Simulation summary

According to HSE, Pt_Al in α-aluminum(III) oxide (charge 0, spin 1/2, about C1 symmetry, nucleus: O with 3 Al at 1.81 to 1.96 Å and 1 Pt at 2.19 Å, 2.19 Å from the atom with the most spin) has a net p-electron spin within the atom's projector augmented-wave sphere of 0.129 electrons.
According to HSE, Nb_Hf-Si_Hf in monoclinic hafnium(IV) oxide (space group P21/c) (charge -2, spin 1/2, about C1 symmetry, nucleus: O with 1 Si at 1.65 Å, 1 Hf at 2.11 Å and 1 Nb at 2.16 Å, 2.16 Å from the atom with the most spin) (remark: may be spin-contaminated) has a net p-electron spin within the atom's projector augmented-wave sphere of -0.030 electrons.